Calculated properties

Crystal; Space group; Case; Method; Remark; Result
AlFeSc2O6; C2/m, #12; -; DFT (PBEsol); -; mean distance from the Sc site to its first shell of neighbours 2.011 Å
Mg3Cd4SeTe6; R3m, #160; -; PET-MAD-S 1.6 (machine-learned potential); -; elastic constant C44 10.49 GPa
InTaPCl; -; 2D sheet, +1.5% in-plane biaxial strain; DFT-LDA; doubtful; ionization energy 4.3 eV
BiSbSeTe2; C2/m; C2/m order with 56% unlike pairs; PBE+D3; -; volume 32 Å³/atom
CoHfGe2Si2; R3m, #160; -; DFT (PBE); -; "density 7.404 g/cm³; mean distance to the nearest neighbour 2.407 Å; lattice constant a 3.749 Å; lattice constant c 24.26 Å; mean distance from the Hf site to its 8 nearest neighbours 2.820 Å"
Zn2VSc; P4/mmm, #123; ↑↓↑↓ spin stacking of (001) planes; DFT (PBEsol); -; "density 6.032 g/cm³; mean distance to the nearest neighbour 2.685 Å"
Ga4Te2SeS; -; 2D sheet, +1% uniaxial strain along the shortest lattice vector; GLLB-SC; -; computed smallest direct gap 2.538 eV
SnGeSb4Te8; -; 2D sheet; DFT (PBEsol); -; ionization energy 4.7 eV